DFT results

We ran PBEsol (partly with r²SCAN force constants) + T-matrix and Boltzmann transport on Ta replacing Si in 3C-SiC (q = +1, n_def = 1 × 10²⁰ cm⁻³, no scattering by free carriers) (remark: the same calculation in r2SCAN missed its lab check on dopants that give free carriers; the defect's scattering is probably a little low; from a small supercell, whose images affect the defect strongly) and found that its phononic thermal conductivity k_ph at 200 K is 186 W/(m·K), its phononic thermal conductivity k_ph at 400 K is 129 W/(m·K) and its phononic thermal conductivity k_ph at 600 K is 97.8 W/(m·K). We ran RPBE//rev-vdW-DF2 on I transfer to the surface, SiIOC(CH3)(CHC(CH3)(O))* → SiOC(CH3)(CHC(CH3)(O))* + I*, on Ni/Si-terminated NiSi(111) and found that its energy barrier for the surface reaction from the adsorbed initial state is 0.51 eV. When rock salt GaN with Ca on 16.7% of the cation sites and Zr on 16.7% of the cation sites (stress-free, one quasi-random Ga32Ca8Zr8N48 cell) is calculated with HSE06 on r²SCAN+rVV10 geometries (remark: not checked against measurements), the valence band top measured from that of the wurtzite phase, using anion alignment is -0.28 eV and the conduction band minimum relative to that of the wurtzite phase, anion-aligned is -0.01 eV. We ran PW6B95-D3(BJ)//ωB97X-D3(BJ) on the gas-phase reaction HfCpCl3 + cyclo[OSiH2OSiH2] → Hf(OSiH2OSiH2(cyclo[CHCHCHCHCH]))Cl3 (second reactant: a molecular model of a siloxane ring of two Si; surface modeled: silica) (remark: not checked against measurements) and found that its ΔH‡ (298 K, singlet path, vs. separated reactants) is 64.2 kJ/mol. When polar orthorhombic (Pca21) Hf0.5Zr0.5O2 with Ga on 6.25% of the cation sites and compensating vacancies on 1.56% of the O sites ((001) film at +2% biaxial strain, one quasi-random Hf15Zr15Ga2O63 cell, uniform polarization reversal through the tetragonal structure) is calculated with r²SCAN+rVV10 (remark: not checked against measurements; the tetragonal structure is distorted), the ferroelectric switching energy barrier is 32.2 meV per formula unit, the reaction energy of polarization switching, E_final − E_initial, without dopant rearrangement is 28.9 meV per formula unit and the spontaneous polarization P_s (half the switched charge along c) is 36.6 μC cm⁻². We ran PBEsol on r²SCAN+rVV10 geometries on La-doped anatase TiO2 with 4 La substituting for Ti and 2 oxygen vacancies per 8 formula units (lowest-energy configuration found, relaxed to zero stress, space group P21/c, parent anatase axes with a ≤ b) (remark: not checked against measurements; the anatase cell is probably only metastable; the anatase cell is partly reconstructed) and found that its mean Ti Born charge Z* parallel to a is 4.22 e, its mean Ti BEC along b is 4.09 e, its average Born effective charge of Ti along the c axis is 4.27 e, its mean La Born charge Z* parallel to a is 4.42 e, its mean La BEC along b is 4.10 e and its average Born effective charge of La along the c axis is 4.64 e. When the gas-phase dissociative electron attachment e⁻ + TeO2(OH)2 → TeO(OH)2 + O⁻ is calculated with r²SCAN-D4//ωB97X-D3(BJ) (remark: not checked against measurements), the E_th (thermochemical, 0 K) is 0.75 eV. We ran PBE0-D3(BJ)//ωB97X-D3(BJ) on gaseous GaEt2 (name: diethylgallium) (remark: not checked against measurements) and found that its ionization energy without geometry relaxation is 6.77 eV, its adiabatic ionisation energy is 5.76 eV, its VEA is 0.58 eV, its adiabatic electron affinity (AEA) is 0.95 eV and its anion vertical electron detachment energy (VEDE) is 1.20 eV. When the V_Ru–O complex in Ru2Al3 (I4/mmm, #139) (O coordination: 5 Al, incl. E_f(V_Ru) vs. elemental Ru, O source: O2 gas) is calculated with PBEsol on rescaled r²SCAN geometries (remark: not checked against measurements), the solution energy E_sol excluding zero-point energy is -1.35 eV and the ΔE_sol (with r2SCAN ZPE correction) is -1.32 eV. When the gas-phase oxidative addition IrCp(CO) + HCl → IrHCpCl(CO) is calculated with ωB97X-D3(BJ), the Hirshfeld charge of the iridium atom in the product is 0.15 e. When the reaction Si-H + NH3 → Si-NH2 + H2 of one molecule with one Si-H bond in hydrogenated amorphous silicon carbonitride (a-SiCN:H, 39 at.% H, Si36N22C28H54 cell) (scissile bond 1.49 Å, one site picked for a low-lying TS, Si reaction center bound to 1 H, 1 N and 2 C, departing H bound to 1 Si) is calculated with r²SCAN on r²SCAN+rVV10 geometries (remark: barely checked against measurements; the glass is a bond-switching model; probably about 0.2 eV too low, to judge by coupled cluster on molecules; the highest of 2 saddles), the E_TS (vs. free gas + empty glass) is 1.31 eV and the activation barrier ΔE‡ referenced to the molecule's most stable precursor state at the bond is 1.69 eV. We ran r²SCAN on F replacing O in alpha-Al2O3 (charge +1, C2 symmetry, atom: the defect's F, with 4 Al as neighbours) and found that its maximum eigenvalue of the atom's 3×3 on-site Hessian block (all other atoms frozen) is 11.6 eV/Å², its middle eigenvalue of the on-site force-constant matrix with all other atoms held fixed is 8.87 eV/Å² and its self-force constant along the softest principal axis with the rest of the lattice frozen is 6.48 eV/Å². When the etch step (*O)3Si(CF3) + HCl(g) → (*O)3SiCl + CHF3(g) (HCl replacing CF3) on α-cristobalite SiO2(101) slab terminated by 4.9 single Si–OH groups per nm² of surface (A_cell = 1.63 nm²) is calculated with r²SCAN+rVV10 (remark: not checked against measurements), the adsorption energy E_ads before reaction (negative = exothermic) is -0.29 eV, the overall reaction energy (isolated reactants to isolated products) is -1.28 eV, the reaction energy ΔE_r (free reactants to adsorbed products, desorption excluded) is -1.64 eV and the E_des of the gaseous product is 0.36 eV. When interstitial H atom in the vicinity of the a-HfO2/a-InGa3Zn2O8 interface (0.2 Å from interface 1 in a-InGa3Zn2O8, bonded to 1 O for q = +1 and to 1 Hf + 1 Zn for q = -1) is calculated with TASK (remark: one site in one model; one charge is only metastable; the same calculation in HSE06 missed its lab check), the thermodynamic charge-state transition energy (+1/0) measured from the valence band top of amorphous InGa3Zn2O8 is 5.18 eV and the thermodynamic charge-state transition energy (+1/-1) measured from the valence band top of amorphous InGa3Zn2O8 is 3.29 eV. When Hf2Ni2Sn (P4/mbm, #127) is calculated with LAK (remark: not checked against measurements; the lattice has imaginary phonons at 295 K in one or more functionals), the S_F, summed over both spins is 17.6 Å⁻², the average Fermi velocity is 5.53 ×10⁵ m/s and the N(E_F) is 0.348 states/(eV atom). We ran r²SCAN on r²SCAN+rVV10 geometries on a free-standing (001) film of 6 cation layers cut from tetragonal (P42/nmc) ZrO2 (indexed on a 3.6 × 3.6 × 5.2 Å cell, with 1 HCl taken up on each face per 26 Å² cell) (remark: not checked against measurements; the film left that phase as it relaxed, and what it became depends on the search; sensitive to the arrangement of H) and found that its absolute difference in E_vac between the top and bottom surfaces is 0.00 eV. We ran r²SCAN on an O atom (bonded to 1 In and 2 Ga; 2.46 Å from the defect) at an O vacancy holding two H (charge +2; as one H on metal and a hydroxyl; the missing O was bonded to 1 In and 3 Ga; nearest metals Ga at 1.9 Å, Ga at 2.2 Å, Ga at 2.3 Å, In at 2.5 Å and Ga at 3.6 Å) in non-crystalline In-Ga oxide of metal composition In:Ga = 1:5 (remark: such values missed their lab check; a learned potential made the glass) and found that its ¹⁷O C_Q is 5.12 MHz and its electric field gradient asymmetry parameter is 0.28. We ran PW6B95-D3(BJ)//ωB97X-D3(BJ) on the gas-phase reaction of Ru(CH2CHCH2)2 with H2 giving the oxidative-addition product RuH2(CH2CHCH2)2 (remark: the same calculation in ωB97M-V missed its lab check on transition metals' reaction enthalpies) and found that its ΔH_rxn at 298 K is -81.5 kJ/mol. We ran PBEsol + Boltzmann transport with a constant relaxation time on SrPdSi (P213, #198) (DFT-r2SCAN optimised crystal structure) (remark: the same calculation in r2SCAN missed its lab check on Hall coefficients for a constant mean free path) and found that its low-field ordinary Hall constant at 295 K (positive if hole-like) is 12.5 ×10⁻¹⁰ m³/C. We ran r²SCAN+rVV10 on one Hf atom on a free-standing trigonal-prismatic (1H) WS2 monolayer with two adjacent S top-bottom pairs missing (at its adsorption site) and found that its net Bader charge of Hf is 1.30 e, its Hirshfeld spin population of Hf, N↑ − N↓ is 0.00 μB, its M_tot is 0 μB, its shortest Hf-S distance is 2.60 angstrom and its shortest Hf-W distance is 2.63 angstrom. When an H atom (neighbours In at 1.81 Å (which has 4 O), In at 2.02 Å (5 O), In at 2.40 Å (5 O); nearest O at 2.42 and 2.56 Å) at interstitial H (charge -1; as H on metal; nearest metals In at 1.8 Å, In at 2.0 Å, In at 2.4 Å, In at 3.2 Å and In at 3.6 Å) in amorphous In-Ga-Zn oxide (In:Ga:Zn = 4:1:1) is calculated with r²SCAN (remark: such values missed their lab check, which had only other elements; a learned potential made the glass; the structure isn't a minimum in HSE06; usually not the lowest form at this charge; includes a lasting rearrangement of the glass), the electric quadrupole coupling constant C_Q of the ²H nucleus is 0.064 MHz and the electric field gradient asymmetry parameter is 0.33. We ran TASK on r²SCAN geometries on ZnO (P63mc) with Zr on 6.25% of the Zn sites (2.6×10²¹ cm⁻³) (periodic array of neutral dopants, at the undoped r2SCAN lattice, no spin-orbit coupling) (remark: not checked against measurements) and found that its penetration of the Fermi level into the conduction band of the impurity-free host with as many electrons in a uniform positive background is 2.439 eV. We ran PBEsol ΔSCF on r²SCAN+rVV10 geometries on a Si atom (bonded to H and 3 Cl, and to Ir of the surface) of intact adsorbed SiHCl3 on bare Ir(111) (coverage 0.98 per nm²) (remark: not checked against measurements; partly dissociated, with a bond stretched by over 18%; at best metastable, as a reacted form is lower) and found that its Si 2p3/2 core-level shift relative to Si bonded to H and 3 Cl in gas-phase SiHCl3, with the work function of the adsorbate-free surface added is -2.81 eV. When an isolated pair of neutral V and Mn atoms (lowest electronic state found, spin-unrestricted) is calculated with scalar-relativistic r²SCAN, the net number of unpaired spins at a separation of 1.1 Å is 0.00, the net number of unpaired spins at a separation of 1.2 Å is 0.00, the net number of unpaired spins at a separation of 1.3 Å is 0.00 and the net number of unpaired spins at a separation of 1.4 Å is 0.00.